Formula, Space group, System, Functional, Remark, Result
Zr2Si, I4/mcm, "antisite disorder, long-range order parameter 0.74, where 1 is ordered and 0 random", DFT (PBEsol), -, typical distance from Si to the nearest Si 2.58 Å; typical distance from Si to the nearest Zr 2.73 Å; typical distance from Zr to the nearest Zr 2.94 Å
dinickel silicide (Ni₂Si), Pnma, "randomly distributed Si vacancies, 12.0 per 100 lattice sites, or 36% of the Si sites, begun with parallel moments", DFT (PBEsol), the lattice partly rebuilt itself on relaxing; not fully relaxed, typical distance from Si to the nearest Si 3.01 Å; typical distance from Si to the nearest Ni 2.23 Å; typical distance from Ni to the nearest Ni 2.39 Å